crystal	system	method	remark	result
bare Ru(0001)	reaction C6H9* + H2O → BuCCH + OH* at a full inhibitor layer of 1-hexyne (bound by BuCCH → C6H9* + ½ H2; 6.3 per nm²), 1.57 nm² cell, gas at 10 Pa	transition-state theory on r²SCAN+rVV10	this method missed its lab check on layers' densities and losses; a higher saddle may lie on the way; a lower path may exist; other bonds change too; the loss may only thin the layer	log10(net TOF / s⁻¹) at 150 °C, without competing reactions -19.0; log10(net TOF / s⁻¹) at 250 °C, without competing reactions -13.7; log10(net TOF / s⁻¹) at 350 °C, without competing reactions -10.1; log10(net TOF / s⁻¹) at 450 °C, without competing reactions -7.6
α-cristobalite SiO2(101) slab with 4.9 Si-H terminations per nm² of surface	bis(cyclopentadienyl)ruthenium adsorbed, 1.63 nm² periodic slab, gas held at 10 Pa	transition-state theory on rev-vdW-DF2//r²SCAN+rVV10	not checked against measurements	log10 of the equilibrium fractional coverage by the intact molecule at 250 °C, ignoring reactions -9.1
hydroxylated m-ZrO2(-111) with 4.5 bridging OH/nm²	reaction O-[C3H9Si]* + HfCl4 → O-HfCl3* + [C3H9Si]Cl at a full inhibitor layer of (dimethylamino)trimethylsilane (bound by SiMe3(NMe2) + H* → SiC3H9* + C2H7N; 3.0 per nm²), 1.33 nm² periodic slab, gas held at 10 Pa	transition-state theory on HSE06-D3(BJ)//r²SCAN+rVV10	not checked against measurements; from a constrained structure, not a true saddle; the top may be a constrained point on the way into the layer; with estimated vibrations	log10(net TOF / s⁻¹) at 150 °C, without competing reactions -6.8; log10(net TOF / s⁻¹) at 250 °C, without competing reactions -5.9; log10(net TOF / s⁻¹) at 350 °C, without competing reactions -5.3
Cl-terminated monoclinic HfO2(-111) (2.3 terminal and 6.9 bridging Cl nm⁻²)	MoF6 adsorbed, 1.31 nm² surface unit cell	transition-state theory on HSE06-D3(BJ)//r²SCAN+rVV10	not checked against measurements; includes the strain of a crowded layer	log10 of the rate constant for non-dissociative desorption in s⁻¹ at 150 °C 11.7; log10 of the rate constant for non-dissociative desorption in s⁻¹ at 250 °C 12.4; log10 of the rate constant for non-dissociative desorption in s⁻¹ at 350 °C 12.8; log10 of the rate constant for non-dissociative desorption in s⁻¹ at 450 °C 13.1
clean tungsten (110) surface	reaction Hf(MeCp)2Me(OMe) → Hf(MeCp)2(OMe)* + Me* (Hf(MeCp)2Me(OMe) = methoxo(methyl)bis(methylcyclopentadienyl)hafnium) at a full inhibitor layer of aniline (bound by aniline → C6H6N* + ½ H2; 2.7 per nm²), 1.48 nm² periodic slab, gas held at 10 Pa	transition-state theory on r²SCAN+rVV10	not checked against measurements; from a constrained structure, not a true saddle; its electronic state is in doubt; with estimated vibrations	log10 of the prefactor of the reaction from the adsorbed state in s⁻¹ at 250 °C 9.7; log10 k_fwd (k_fwd in s⁻¹, adsorbed reactant) at 250 °C -20.8
pristine TiN(100)	dicarbonyl(methylcyclopentadienyl)(nitrosyl)molybdenum adsorbed on a full inhibitor layer of aniline (bound by aniline → C6H6N* + ½ H2; 4.5 per nm²), less one molecule per cell,, 1.78 nm² periodic slab, gas held at 10 Pa	transition-state theory on r²SCAN+rVV10	not checked against measurements; its electronic state is in doubt; with estimated vibrations	log10 of the equilibrium fractional coverage by the intact molecule at 250 °C, ignoring reactions -7.7
wurtzite CoO(0001) with 5.7 bridging OH per nm² (a model of cobalt's native oxide)	bis(ethylbenzene)molybdenum adsorbed, 1.40 nm² cell, gas at 10 Pa	transition-state theory on rev-vdW-DF2//r²SCAN+rVV10	not checked against measurements; this method nearly closes the oxide's gap	log10 of the equilibrium fractional coverage by the intact molecule at 250 °C, ignoring reactions -6.6
hydroxylated wurtzite ZnO(0001), with 5.6 bridging OH per nm²	reaction O-[C3H9Si]* + MoO2Cl2 → O-MoOCl2(O[C3H9Si])* at a full inhibitor layer of (dimethylamino)trimethylsilane (bound by SiMe3(NMe2) + H* → SiC3H9* + C2H7N; 2.8 per nm²), less one molecule per cell,, 1.44 nm² cell, gas at 10 Pa	transition-state theory on HSE06-D3(BJ)//r²SCAN+rVV10	not checked against measurements; an unconfirmed saddle; other bonds change too; the polar slab has an unscreened field; the product can fall back, so it assumes a further step that takes 1 s; with estimated vibrations	log10(net TOF / s⁻¹) at 250 °C, without competing reactions -10.6; log10(net TOF / s⁻¹) at 400 °C, without competing reactions -5.3; log10(net TOF / s⁻¹) at 550 °C, without competing reactions -3.5
amorphous MoO3 slab with a surface OH density of 4.1 per nm², modeling the native oxide on molybdenum	reaction RuCp2 → C10H9Ru* + H* (by C-H scission, and then H2O leaves to the gas, taking the surface's OH with it; RuCp2 = bis(cyclopentadienyl)ruthenium), 1.46 nm² periodic slab, gas held at 10 Pa	transition-state theory on rev-vdW-DF2//r²SCAN+rVV10	this method missed its lab check on sticking probabilities; a lower path may exist; a spin crossing wasn't calculated; a structure isn't fully relaxed; an electron probably moves on adsorption; an upper limit; from a constrained structure, not a true saddle; its electronic state is in doubt; one patch of a glass that a learned potential made; the adsorbed molecule is an ion; the path was followed in a higher electronic state; with estimated vibrations	log10(net TOF / s⁻¹) at 150 °C, without competing reactions -8.1; log10(net TOF / s⁻¹) at 250 °C, without competing reactions -6.5; log10(net TOF / s⁻¹) at 350 °C, without competing reactions -5.4; log10(net TOF / s⁻¹) at 450 °C, without competing reactions -4.6
bare Co(0001)	MoCl5 adsorbed on a full inhibitor layer of butanethiol (bound by BuSH → C4H9S* + ½ H2; 6.1 per nm²), 1.47 nm² cell	transition-state theory on optB88-vdW//r²SCAN+rVV10	not checked against measurements; the adsorbed precursor is ionized, so this holds only at about one per cell; with estimated vibrations	Arrhenius activation energy of molecular desorption at 400 °C 1.05 eV; log10 of the rate constant for non-dissociative desorption in s⁻¹ at 250 °C 6.7; log10 of the rate constant for non-dissociative desorption in s⁻¹ at 400 °C 9.0; log10 of the rate constant for non-dissociative desorption in s⁻¹ at 550 °C 10.4
clean copper (111) surface	(cyclopentadienyl)tris(dimethylamido)hafnium adsorbed on a full inhibitor layer of octylphosphonic acid (bound by OctPO3H2 → PC8H18O3* + ½ H2; 5.4 per nm²), 1.48 nm² periodic slab, gas held at 10 Pa	transition-state theory on r²SCAN+rVV10	not checked against measurements; with estimated vibrations	log10 of the equilibrium fractional coverage by the intact molecule at 250 °C, ignoring reactions -10.7
amorphous Si3N4 with 4.3 NH2 and 4.3 NH per nm², carrying the product of N-H* + Ru(EtCp)(NC4H4) → N-Ru(EtCp)* + pyrrole	reaction Ru(EtCp)* + H2 → RuH(EtCp)* + H* (with that H on an atom that held the fragment), 1.16 nm² surface unit cell	ωB97M-V//r²SCAN+rVV10	not checked against measurements; a higher saddle may lie on the way; a lower path may exist; its edge-sharing tetrahedra may be unusually reactive; one patch of a glass that a learned potential made; the precursor's own reaction is doubtful; the slab has a lower form	activation energy from the adsorbed state 0.92 eV; E_TS relative to the separated reactants 0.80 eV
distorted cubic TaN(100), bare	reaction Mo(C6H6)2 → C12H11Mo* + H* (by C-H scission, on the surface's metal atoms), 1.54 nm² surface unit cell	r²SCAN+rVV10	this method missed its lab check on barriers; a structure isn't fully relaxed; the ideal slab's distortion is peculiar to this cell; the saddle may be that of another motion	E_TS relative to the separated reactants 0.57 eV
clean molybdenum (110) surface	reaction HfCp2Me2 → HfC6H8* + C5H5* + CH3* (in which further bonds part too; HfCp2Me2 = bis(cyclopentadienyl)dimethylhafnium), 1.12 nm² surface unit cell	rev-vdW-DF2//r²SCAN+rVV10	r2SCAN+rVV10 missed its lab check on barriers; a higher saddle may lie on the way; other bonds change too; the saddle covers only part of the step	E_TS relative to the separated reactants -1.72 eV; maximum activation energy from any minimum along the reaction path 0.31 eV